Simulation summary

PBE run on AlGaNP (space group P3m1), (11-20) slab, 3.5 Å thick finished: mean nearest-neighbour (NN) spacing = 1.932 Å, distance between the top and bottom atomic planes of the slab = 2.782 Å, shortest interatomic distance d_min = 1.781 Å
HSE06 run on rocksalt LiH, (110) slab, 14.2 Å thick finished: calculated minimum direct band gap = 4.088 eV